According to r²SCAN+rVV10, the reaction SiH3CH3(g) → SiH2CH3* + H* (dissociative adsorption) at the two atoms of one dimer (bare Si and bare Si) on biaxially strained (+3.0%) clean Si(001)-(2×1) (slab model with a 2.51 nm² lateral cell) has a d(Si–Si) at the TS (bond formed) of 2.86 Å, a transition-state interatomic distance of the H–Si bond made in the reaction of 1.60 Å, a transition-state interatomic distance of the Si–H bond broken in the reaction of 1.72 Å and a minimum possible magnitude of the imaginary frequency at the saddle point of 133 cm^-1.
At the r²SCAN+rVV10 level, the reaction SiH2(g) + H* → SiH3* (insertion in a surface bond) at a surface Si atom at a step's edge on H-covered 4H-SiC(000-1) with bilayer steps (2.62 nm² cell) shows a d(Si–Si) at the TS (bond formed) of 2.43 Å, a transition-state interatomic distance of the Si–H bond made in the reaction of 1.58 Å, a transition-state interatomic distance of the Si–H bond broken in the reaction of 1.92 Å and a minimum possible magnitude of the imaginary frequency at the saddle point of 479 cm^-1.